DFT results

We ran PBEsol on SnCd3 (Pm-3m, No. 221) and found that its calculated E_gap is 0.00 eV.

We ran HSE06 on Cd2Mg3S2Te3 (R3m) (+2% biaxial strain in the (0001) plane, other dimensions held) and found that its calculated smallest direct gap is 1.497 eV, its strain energy is 7.147 meV/atom and its ⟨σ∥⟩ (tension positive) is 1.831 GPa.

When Ir2VTaO8 (Immm, No. 71) (-1% biaxial strain in the (001) plane) is calculated with r2SCAN, the net spin moment is 0.05 μB per atom.

When Co3V2 (I4/mmm, No. 139) is calculated with PBEsol (remark: without LO-TO splitting), the highest-frequency Γ mode without LO–TO splitting is 305 1/cm.

We ran HSE06 on GaTi (P4/mmm, No. 123) (remark: doubtful: it includes the strain energy of another functional's geometry) and found that its formation enthalpy is -0.10 eV atom⁻¹.

When AlPtZr (P6_3/mmc, No. 194) is calculated with EAM (force field), the atomic volume is 18.8 A^3/atom.

We ran r2SCAN on CaSb2S3O (Cm, No. 8) (remark: without LO-TO splitting) and found that its highest-frequency Γ mode without LO–TO splitting is 573 1/cm.

When ZnPt2Si2 (C2/m) is calculated with WC, the density of states within about 0.2 eV of the Fermi energy is 0.289 states/eV per atom, the Drude ħω_p (rms average over x, y and z) is 4.417 eV and the (ρλ)_avg over directions is 17.16 10⁻¹⁶ Ω m².